Simulation summary

Al3InSb4 (Cm, no. 8), (010) surface, t_film = 8.9 Å by HSE12 => calculated band gap 1.5 eV
Sc5As4Se (I4/m, no. 87) by r²SCAN => calculated band gap 0.0 eV